Task: estimate the r²SCAN ΔSCF on r²SCAN+rVV10 geometries result for a surface Ti atom (bonded to 5 N, and to O of the adsorbate; 0.1 Å below the adsorbate-free surface's top heavy atom) beside intact adsorbed MeOH on clean (100) surface of TiN (surface concentration Γ = 0.86 nm⁻²) (remark: its lab check passed, but had no case like this).
Answer: Ti 2p3/2 BE shift from the substrate signal 0.16 eV, Ti 2p3/2 core-level shift excluding final-state screening, relative to the same line of the substrate 0.25 eV and final-state component of the Ti 2p3/2 CLS (referenced to the substrate line) -0.09 eV